[RPBE//r²SCAN+rVV10] hydroxylated (101) surface of α-cristobalite SiO2, 4.9 OH nm⁻², all single silanols, reaction O-Zr(MeCp)2(OMe)* + O3 → O-Zr(MeCp)(OMe)(MeCpO3)* (oxidant's insertion; following O-H* + Zr(MeCp)2Me(OMe) → O-Zr(MeCp)2(OMe)* + CH4; the grafted Zr is bonded to one O of the surface), 1.63 nm² surface cell (remark: not checked against measurements; one determinant describes ozone poorly): activation barrier (largest rise from a minimum to a saddle) = 0.24 eV, transition-state energy (relative to the separated reactants) = 0.04 eV, reverse barrier (largest rise from a minimum to a saddle) = 0.39 eV, overall barrier (largest rise from any state to a later one) = 0.24 eV
[rev-vdW-DF2//r²SCAN+rVV10] Cl/Si(111) at a coverage of one Cl on every top-layer Si atom, etch step (*Si)3SiCl + H2O(g) → (*Si)3Si(OH) + HCl(g) (H2O replacing Cl), 1.15 nm² surface cell (remark: r2SCAN+rVV10 missed its lab check on barriers): activation barrier (from the adsorbed state) = 1.01 eV, transition-state energy (relative to the separated reactants) = 0.90 eV, reverse barrier (from the adsorbed products) = 1.02 eV, overall barrier (largest rise from any state to a later one, desorption included) = 1.01 eV
[RPBE//r²SCAN+rVV10] chlorine-passivated (2×1) reconstruction of the germanium (001) surface, outside the reaction site, reaction Ge2H6(g) → Ge2H5* + H* (dissociative adsorption) at the two atoms of one dimer (bare Ge and bare Ge), 2.56 nm² surface cell (remark: r2SCAN+rVV10 missed its lab check on barriers): activation barrier (from the adsorbed state) = 0.65 eV, transition-state energy (relative to the separated reactants) = 0.53 eV, reverse barrier = 1.41 eV
[HSE06-D3(BJ)//r²SCAN+rVV10] β-Si3N4(0001) slab with 6.0 NH2 and 6.0 NH surface sites per nm², reaction N-SiH2(NEt2)* + NH3 + NH3 → N-SiH2(NH2)* + HNEt2 + NH3 (co-reactant's ligand exchange; following N-H* + SiH2(NEt2)2 → N-SiH2(NEt2)* + HNEt2; the grafted Si is bonded to one NH of the surface), 1.50 nm² supercell (remark: r2SCAN+rVV10 missed its lab check on barriers): activation barrier (from the adsorbed state) = 1.23 eV, transition-state energy (relative to the separated reactants) = 0.53 eV, reverse barrier (from the adsorbed products) = 1.16 eV
[rev-vdW-DF2//r²SCAN+rVV10] H-terminated Si0.5Ge0.5(100)-(2×1) with one H per dimer atom, etch step (*Ge)GeH3 → *GeH + GeH2(g) (GeH2 leaving; once the site has reacted with 2 H2), 1.22 nm² surface cell (remark: r2SCAN+rVV10 missed its lab check on barriers; a lower path may exist; one random arrangement of the alloy; the products lie above the transition state; the saddle covers only part of the step): activation barrier = 1.28 eV, overall barrier (largest rise from any state to a later one, desorption included) = 2.00 eV
[ωB97M-V//r²SCAN+rVV10] otherwise clean InP(111)A-2×2, reaction AsH2C(CH3)3(g) + Cl* → AsHC(CH3)3* + HCl(g) (exchange with a surface group; the molecule's H atom bonds to the surface group's Cl atom, and the rest of the molecule stays on the surface) at a surface In atom, a neighbouring P bears H, 1.80 nm² cell (remark: not checked against measurements): activation barrier (from the adsorbed state) = 1.56 eV, transition-state energy (relative to the separated reactants) = 0.60 eV, reverse barrier (from the adsorbed products) = 0.06 eV, overall barrier (largest rise from any state to a later one, desorption included) = 1.74 eV
[r²SCAN+rVV10] bare α-Al2O3(0001), reaction SiH2Cl2 → SiH2Cl* + Cl* (dissociative adsorption), 1.37 nm² cell (remark: this method missed its lab check on barriers): activation barrier (from the adsorbed state) = 0.22 eV, transition-state energy (relative to the separated reactants) = -0.73 eV, reverse barrier = 1.19 eV
[RPBE//r²SCAN+rVV10] AlN(10-10) with coadsorbed OH (one on each surface Al) and H (one on each surface N), etch step *Al + *OH + HF(g) + NH3(g) → *Al-F + H2O(g) + NH3(g) (HF turning OH into H2O, with NH3 as the proton's relay), 0.93 nm² surface cell (remark: not checked against measurements; a higher saddle may lie on the way; the saddle covers only a later part of the step; the surface is metastable, as it has a lower form): activation barrier (from the start of the path) = 0.62 eV, transition-state energy (relative to the separated reactants) = -0.03 eV, overall barrier (largest rise from any state to a later one, desorption included) = 0.62 eV